First-principles data

| crystal | symmetry | case | method | remark | result | expt. |
|---|---|---|---|---|---|---|
| ZnTiMg | P4/nmm | (001) facet, 10.3 Å film | PBEsol | - | electron work function 3.71 eV | - |
| AgAu2Nb | P4/mmm | (110) facet, 4.1 Å film | LDA | doubtful: it includes the strain energy of another functional's geometry | surface energy per unit area 1.98 J/m² | - |
| Sn2Ru | I4/mcm | silver dopant on a ruthenium site, 1 in 8 | optPBE-vdW | - | average DOS within approximately ±0.4 eV of the Fermi level 0.539 states/eV per atom | - |
| CdS (cadmium sulfide) | R3m | - | revM06 | - | calculated largest eigenvalue gap in the neighborhood of the Fermi level 3.457 eV; calculated highest occupied to lowest unoccupied eigenvalue gap 3.457 eV | CdS (P63mc): band gap = 2.5 eV (298 K) |
| GaN (gallium nitride) | - | selenium dopant on a gallium site, 1 in 18 | r2SCAN | - | net spin magnetic moment per cell 1 μ_B; maximum local spin moment 0.383 μ_B | - |
| infinite-layer CuSrO2 | P4/mmm | lead dopant on a strontium site, 1 in 8 | HSE06 | - | average DOS within approximately ±0.4 eV of the Fermi level 0.145 states/eV per atom | - |
| Al4Au3Sr2Sb | P-4m2 | - | PBEsol | - | lattice parameter a 4.488 Å; c 10.77 Å | - |
| Al3CuPt2 | P-4m2 | gallium dopant on an aluminum site (next to 4 Pt), 1 in 12 | HSE06 | - | substitution energy 0.45 eV | - |
| MnRuBi3P | Pm | - | r2SCAN | not the ground state | magnetic moment per atom 0.66 μB per atom | - |
| CuNiY | Pmma | (100) facet, 10.0 Å film | r2SCAN | - | surface energy per unit area 1.53 J/m² | - |
| quartz-type germanium dioxide | - | cadmium dopant on a germanium site, 1 in 9 | mBEEF | - | net spin magnetic moment per cell 2 μ_B; maximum local spin moment 0.689 μ_B | - |
| CuZr4Sc | P4/mmm | (110) facet, 8.9 Å film | PBEsol | - | surface energy per unit area 1.63 J/m² | - |